First-principles data

Bi2FeO(SeO3)2Cl3 (P21/m) by r2SCAN+U+rVV10 => shear modulus G 24.6 GPa, modulus of elasticity 63.1 GPa, Poisson's coefficient ν 0.28, crystal density 5.66 g/cm3, bulk modulus −V(∂P/∂V) 45.3 GPa, universal elastic anisotropy index 1.1
V2Ir9Pt (P4/mmm) by DFT-r2SCAN => interband imaginary permittivity ε″ at 0.5 eV 157, interband imaginary permittivity ε″ at 0.75 eV 85, interband imaginary permittivity ε″ at 1 eV 81, interband imaginary permittivity ε″ at 1.25 eV 74, interband imaginary permittivity ε″ at 1.5 eV 59, interband imaginary permittivity ε″ at 2 eV 43
BaNbRuAs2 (I-4m2) by DFT-r2SCAN => formation energy -0.82 eV atom⁻¹
Y4PtGe8 (Pmm2) by DFT-r2SCAN => unscreened Drude plasma energy 4.15 eV, smallest principal value of unscreened ħω_p 2.03 eV, lowest plasmon energy 15.57 eV, solar absorptivity of the opaque material 43 %, daylight transmission at 10 nm thickness 25 %, spectral width of the hyperbolic regime 0.00 eV
Sc2RhPd5 (Pbam) by DFT-r2SCAN => mean ε2 over 800–2500 nm (interband only, no Drude term) 24
Rb3Ag2HgCl9 (P-3m1) by r2SCAN+rVV10 => unscreened Drude plasma energy 2.23 eV, smallest principal value of unscreened ħω_p 2.18 eV, lowest plasmon energy 1.84 eV, energy width of the transparent range above the plasmon 1.59 eV, solar absorptivity of the opaque material 65 %, daylight transmission at 10 nm thickness 94 %
C6H6AgClO4 (Cmcm) by r2SCAN+rVV10 shifted to the HSE06 gap => refractive index along the a axis at 589 nm 1.89, index of refraction for b-polarized light (589 nm) 1.78, n_c(589 nm) 1.92
BaPbMnSe3 (Cmcm) by DFT-HSE06 => calculated band gap 2.10 eV
Sr2Fe3O3Se2 (Pbam) by DFT-r2SCAN => conduction-band effective mass 15.00 m0
C24H30O18P6Tb2 (P-1) by r2SCAN+rVV10 => elastic stiffness C45 4.7 GPa, elastic stiffness C46 -1.1 GPa, elastic stiffness C56 1.5 GPa
Ti2Ir5Si (Pbam) by DFT-r2SCAN => average partial charge on titanium by Bader partitioning 1.63 e, average partial charge on iridium by Bader partitioning -0.87 e, average partial charge on silicon by Bader partitioning 1.07 e
CrNi14Ir (Amm2) by DFT-r2SCAN => magnetic moment at the Cr site 2.40 μB, magnetic moment at the Ir site 0.22 μB